{"compound": "m-HfO₂", "system": "F-on-O substitution next to a F-on-O substitution, in its lowest form at each charge", "method": "r2SCAN", "remark": "the pair may not be bound; not checked against measurements", "Ω_rel for q = +2 with EF at the valence-band maximum [Å³]": -0.1, "defect relaxation volume in charge state +2 at EF = E_CBM [Å³]": 1.6, "strain derivative of the defect formation energy, dE_f/dε, for biaxial tension in the (001) plane, q = +2, EF at the VBM [meV/%]": 13, "dE_f/dε (uniaxial stress ∥ [100], tensile ε > 0, q = +2, EF = E_VBM) [meV/%]": 62}
{"compound": "α-Al₂O₃", "space_group": "R3̄c, no. 167", "system": "interstitial H next to an Al vacancy defect, in its lowest form at each charge", "method": "HSEsol", "remark": "not checked against measurements", "Ω_rel for q = -2 with EF at the valence-band maximum [Å³]": 3.8, "defect relaxation volume in charge state -2 at EF = E_CBM [Å³]": -12.1, "strain derivative of the defect formation energy, dE_f/dε, for biaxial tension in the (001) plane, q = -2, EF at the VBM [meV/%]": -228, "strain sensitivity of the defect formation energy under [100] uniaxial tensile stress, signed minimum over orientations (q = -2, Fermi level at VBM) [meV/%]": -99, "maximum strain derivative of the defect formation energy over orientations, uniaxial tension along [100], charge state -2, Fermi level at the VBM [meV/%]": -53}
{"compound": "β-Ga₂O₃", "system": "C-on-O substitution, in its lowest form at each charge", "method": "HSE06", "remark": "not checked against measurements", "relaxation volume in charge state 0 [Å³]": 5.8, "slope of the defect formation energy versus biaxial strain in the (001) plane (tensile positive) for charge state 0 [meV/%]": -245, "slope of defect formation energy vs. axial tensile strain, uniaxial stress in the [100] direction, q = 0 [meV/%]": -100}
{"compound": "diamond-cubic Ge", "space_group": "Fd-3m", "system": "interstitial Li, in the lowest form on its migration path", "method": "PBEsol", "remark": "the same calculation in r2SCAN missed its lab check", "Ω_rel for q = +1 with EF at the valence-band maximum [Å³]": 9.0, "defect relaxation volume in charge state +1 at EF = E_CBM [Å³]": 16.0}
{"compound": "4H-SiC", "space_group": "P63mc", "system": "As on Si's site next to a vacancy of C, in its lowest form at each charge", "method": "DD-r2SCAN", "remark": "not checked against measurements", "relaxation volume in charge state 0 [Å³]": 1.4, "slope of the defect formation energy versus biaxial strain in the (001) plane (tensile positive) for charge state 0 [meV/%]": 11, "rate of change of the formation energy with uniaxial-stress tensile strain along [100], q = 0, lowest value over orientations [meV/%]": -71, "strain derivative of the defect formation energy for uniaxial stress along [100] (tensile strain positive), charge state 0, maximum over defect orientations [meV/%]": 156}
{"compound": "gallium arsenide (GaAs)", "system": "As antisite on the Ga site, in its lowest form at each charge", "method": "r2SCAN", "Ω_rel for q = +2 with EF at the valence-band maximum [Å³]": 7.6, "defect relaxation volume in charge state +2 at EF = E_CBM [Å³]": 43.1, "strain derivative of the defect formation energy, dE_f/dε, for biaxial tension in the (001) plane, q = +2, EF at the VBM [meV/%]": -40, "dE_f/dε (uniaxial stress ∥ [110], tensile ε > 0, q = +2, EF = E_VBM) [meV/%]": -19}
{"compound": "zinc-blende SiGe", "system": "interstitial Sb, an ordered alloy, in the lowest form on its migration path", "method": "HSE06", "remark": "a rival form or path lies close; not checked against measurements", "Ω_rel for q = -1 with EF at the valence-band maximum [Å³]": 25.7, "defect relaxation volume in charge state -1 at EF = E_CBM [Å³]": 28.5}
{"compound": "C", "space_group": "Fd3̄m, no. 227", "system": "B on a lattice site next to B on a lattice site, in its lowest form at each charge", "method": "HSE06", "Ω_rel for q = -1 with EF at the valence-band maximum [Å³]": 3.9, "defect relaxation volume in charge state -1 at EF = E_CBM [Å³]": 3.0, "strain derivative of the defect formation energy, dE_f/dε, for biaxial tension in the (001) plane, q = -1, EF at the VBM [meV/%]": -199, "strain sensitivity of the defect formation energy under [110] uniaxial tensile stress, signed minimum over orientations (q = -1, Fermi level at VBM) [meV/%]": -120, "maximum strain derivative of the defect formation energy over orientations, uniaxial tension along [110], charge state -1, Fermi level at the VBM [meV/%]": -77}
{"compound": "rutile SnO₂", "system": "native O interstitial, in its lowest form at each charge", "method": "r2SCAN", "remark": "not checked against measurements", "Ω_rel for q = +1 with EF at the valence-band maximum [Å³]": 8.5, "defect relaxation volume in charge state +1 at EF = E_CBM [Å³]": 17.0}
{"compound": "bixbyite In₂O₃", "space_group": "Ia3̄, no. 206", "system": "native O interstitial next to a Ti-on-In substitution, in its lowest form at each charge", "method": "DD-r2SCAN", "remark": "not checked against measurements", "Ω_rel for q = +1 with EF at the valence-band maximum [Å³]": -0.4, "defect relaxation volume in charge state +1 at EF = E_CBM [Å³]": 5.3, "biaxial strain coefficient of the defect formation energy ((001) plane, tensile positive), lowest value over all orientations, charge state +1, Fermi energy at the valence-band edge [meV/%]": -20, "biaxial strain coefficient of the defect formation energy ((001) plane, tensile positive), highest value over all orientations, charge state +1, Fermi energy at the valence-band edge [meV/%]": 34, "strain sensitivity of the defect formation energy under [110] uniaxial tensile stress, signed minimum over orientations (q = +1, Fermi level at VBM) [meV/%]": -24, "maximum strain derivative of the defect formation energy over orientations, uniaxial tension along [110], charge state +1, Fermi level at the VBM [meV/%]": 22}
{"compound": "beta-Si₃N₄", "system": "Si antisite on the N site next to a B-on-Si substitution, in its lowest form at each charge", "method": "DD-r2SCAN", "remark": "not checked against measurements", "Ω_rel for q = +2 with EF at the valence-band maximum [Å³]": 4.7, "defect relaxation volume in charge state +2 at EF = E_CBM [Å³]": 9.2, "strain derivative of the defect formation energy, dE_f/dε, for biaxial tension in the (001) plane, q = +2, EF at the VBM [meV/%]": -358, "strain sensitivity of the defect formation energy under [100] uniaxial tensile stress, signed minimum over orientations (q = +2, Fermi level at VBM) [meV/%]": -173, "maximum strain derivative of the defect formation energy over orientations, uniaxial tension along [100], charge state +2, Fermi level at the VBM [meV/%]": 35}
{"compound": "Ni-Al compound NiAl", "space_group": "Pm3̄m, no. 221", "system": "N diffusing interstitially, at the highest saddle for diffusion in three dimensions, N next to 2 Al and 2 Ni", "method": "r2SCAN", "remark": "rough, from a coarse k-mesh", "relaxation volume ΔV_rel [Å³]": 10.3}
{"compound": "W", "space_group": "Im3̄m, no. 229", "system": "Re on a lattice site", "method": "r2SCAN", "relaxation volume in a 216-site supercell [Å³]": -1.1, "distance from the point-defect atom to the closest tungsten atom [Å]": 2.74, "Bader charge on the Re point-defect atom [e]": -0.72}
{"compound": "alpha-quartz GeO₂", "system": "interstitial As, in the lowest form on its migration path", "method": "HSE06", "remark": "a rival form or path lies close; not checked against measurements", "Ω_rel for q = +3 with EF at the valence-band maximum [Å³]": 2.5, "defect relaxation volume in charge state +3 at EF = E_CBM [Å³]": 29.4}
{"compound": "CuAu-I ordered InGaAs₂", "system": "Ga vacancy defect next to a Si-on-In substitution, an ordered alloy, in its lowest form at each charge", "method": "DD-r2SCAN", "remark": "not checked against measurements", "relaxation volume in charge state 0 [Å³]": -25.7, "slope of the defect formation energy versus biaxial strain in the (001) plane (tensile positive) for charge state 0 [meV/%]": 63, "formation energy change per unit tensile strain under uniaxial stress along [100] (tetragonal axes), lowest value over orientations, q = 0 [meV/%]": 24, "max. dE_f/dε over orientations (uniaxial stress ∥ [100], tetragonal cell, tensile ε > 0, q = 0) [meV/%]": 37}
{"compound": "hafnium silicide (Hf₂Si)", "space_group": "I4/mcm, no. 140", "system": "Hf vacancy defect", "method": "r2SCAN", "relaxation volume in a 192-site supercell [Å³]": -2.9, "vacancy-to-nearest-Si distance [Å]": 2.75}